Calculated properties

When tetragonal VZrSi2 (P4/mmm) is calculated with SevenNet-l3i5 (machine-learned potential), the lowest optical phonon frequency at Γ (imaginary shown as negative) is -97.02 1/cm.